At the r2SCAN level, a (010) film of Pt5Ni (about 12 Å thick) shows an electronic density of states near the Fermi level (within about 0.2 eV) of 1.240 states/eV per atom, a spin polarization ratio near the Fermi energy of -28.54 % and a max. atomic spin moment m$_{s}$ of 1.099 μ_B.
At the HSE06 level, V$_{3}$WRu$_{2}$(010) (Cmmm, no. 65) (t$_{film}$ = 6.4 Å) shows an electronic density of states near the Fermi level (within about 0.2 eV) of 0.852 states/eV per atom.
At the r2SCAN level, the (10-10) surface of Sc3GaO (P63/mmc) (10.5 Å film) shows an electronic density of states near the Fermi level (within about 0.2 eV) of 0.971 states/eV per atom.
At the LDA level, the (100) surface of Sc4AsTe3 (I4/mmm) (8.5 Å film) (remark: doubtful) shows an electronic density of states near the Fermi level (within about 0.2 eV) of 0.638 states/eV per atom.
At the HISS level, a slab model of the (010) surface of HfIn$_{2}$ (~14 Å thick, outermost In replaced by Sn) shows an electronic density of states near the Fermi level (within about 0.2 eV) of 0.331 states/eV per atom.
According to r2SCAN+SOC, the (001) surface of CaPdIn2 (Cmcm) (3.9 Å film) has an electronic density of states near the Fermi level (within about 0.2 eV) of 1.093 states/eV per atom.
At the PBEsol level, a slab model of the (110) surface of HfTa$_{2}$Mn$_{3}$ (~9 Å thick, outermost Mn replaced by Co) shows an electronic density of states near the Fermi level (within about 0.2 eV) of 0.597 states/eV per atom.
At the r2SCAN level, ThNiSi(110) (I4$_{1}$md, no. 109) (t$_{film}$ = 5.7 Å) shows an electronic density of states near the Fermi level (within about 0.2 eV) of 0.858 states/eV per atom.
At the r2SCAN level, WPt$_{2}$Cu(110) (P4/mmm, no. 123) (t$_{film}$ = 3.9 Å) shows an electronic density of states near the Fermi level (within about 0.2 eV) of 0.804 states/eV per atom.
At the HISS level, AlB2-type yttrium disilicide(10-11) (t$_{film}$ = 10.4 Å) shows an electronic density of states near the Fermi level (within about 0.2 eV) of 0.353 states/eV per atom.
At the PBEsol level, ordered Hf$_{0.5}$Ti$_{1.5}$Pd(110) (P4mm, no. 99) (t$_{film}$ = 6.6 Å) shows an electronic density of states near the Fermi level (within about 0.2 eV) of 1.599 states/eV per atom.
According to vdW-DF-cx, Hf$_{2}$ZrVN$_{4}$ (R3m, no. 160) has an electronic density of states near the Fermi level (within about 0.2 eV) of 0.468 states/eV per atom.
At the BEEF-vdW level, the (100) surface of Nb2Ir2In (P4/mbm) (3.8 Å film) shows an electronic density of states near the Fermi level (within about 0.2 eV) of 1.015 states/eV per atom.
At the PBEsol level, a (010)-oriented surface of TiSi (titanium monosilicide) (Cmcm, no. 63) (t$_{film}$ = 4.7 Å) shows an electronic density of states near the Fermi level (within about 0.2 eV) of 0.616 states/eV per atom.
At the LDA level, a slab model of the (100) surface of FeIr$_{2}$Rh (~8 Å thick ({110} of the parent tetragonal lattice)) shows an electronic density of states near the Fermi level (within about 0.2 eV) of 1.287 states/eV per atom, a spin polarization ratio near the Fermi energy of -1.89 % and a max. atomic spin moment m$_{s}$ of 2.916 μ_B.
According to LDA, Ag$_{3}$Cu$_{4}$(100) (I4/mmm, no. 139) (t$_{film}$ = 4.2 Å) has an electronic density of states near the Fermi level (within about 0.2 eV) of 0.277 states/eV per atom.
According to HSE03, Ta$_{2}$MoSi$_{2}$(100) (P4/mbm, no. 127) (t$_{film}$ = 13.1 Å) has an electronic density of states near the Fermi level (within about 0.2 eV) of 0.358 states/eV per atom.
At the r2SCAN+SOC level, Ca$_{3}$AuIn$_{3}$Ge$_{2}$(10-10) (P-62m, no. 189) (t$_{film}$ = 6.3 Å) shows an electronic density of states near the Fermi level (within about 0.2 eV) of 0.760 states/eV per atom.
According to r2SCAN, a slab model of the (111) surface of Ag$_{3}$ZnIn$_{8}$ (film thickness ~11 Å) (remark: doubtful) has an electronic density of states near the Fermi level (within about 0.2 eV) of 0.394 states/eV per atom.
At the HSE06 level, a slab model of the (311) surface of NiSi$_{2}$ (nickel disilicide) (~15 Å thick, outermost Si replaced by Ge) shows an electronic density of states near the Fermi level (within about 0.2 eV) of 0.149 states/eV per atom.
According to PBEsol, U$_{4}$ReOsAl$_{6}$(10-10) (P-3m1, no. 164) (t$_{film}$ = 13.6 Å) has an electronic density of states near the Fermi level (within about 0.2 eV) of 1.574 states/eV per atom, a spin polarization ratio near the Fermi energy of 11.90 % and a max. atomic spin moment m$_{s}$ of 0.969 μ_B.
According to HISS, Ti$_{6}$Ta$_{2}$Mo (P-3, no. 147) has an electronic density of states near the Fermi level (within about 0.2 eV) of 0.457 states/eV per atom.
According to optB88-vdW, the (11-20) surface of V4N2PAs (P-6m2) (7.5 Å film) has an electronic density of states near the Fermi level (within about 0.2 eV) of 0.727 states/eV per atom.
At the PBEsol level, the (110) surface of BaZn2 (Imma) (4.2 Å film) shows an electronic density of states near the Fermi level (within about 0.2 eV) of 0.613 states/eV per atom.